{"compound": "unsupported (101) nanosheet comprising 8 cationic layers of orthorhombic Pbcn-Hf0.5Zr0.5O2", "system": "indexed with a = 4.9 Å, b = 5.7 Å, c = 5.2 Å, alternating Hf/Zr layers, coverage of 3 H2O per 41 Å² surface cell on each side", "method": "LDA on r²SCAN+rVV10 geometries", "remark": "the same calculation in r2SCAN+rVV10 missed its lab check; the bare film is only metastable", "binding energy per adsorbed H2O relative to the pristine film (negative for favorable binding) [eV]": -1.682}